Calculations on a complex of a nitrogen dopant on an oxygen site and a sulfur dopant on an oxygen site in β-Ga2O3 (charge 0, spin 1/2, on the O site with 3 Ga at a mean 1.91 Å and the O site with 3 Ga at a mean 1.87 Å, about C1 symmetry, nucleus: S with 3 Ga at 2.19 to 2.28 Å, part of the defect, 3.21 Å from the atom with the most spin) with DFT-HSE06 (remark: this charge is never the stable one; the sign means little, as η is near 1) yield a C_Q(³³S) of 7.66 MHz and an asymmetry parameter of the electric-field-gradient (EFG) tensor of 0.99.